Simulation summary

* Hf3ScTi4P4 (I4mm): PBEsol ΔHf -1.22 eV atom⁻¹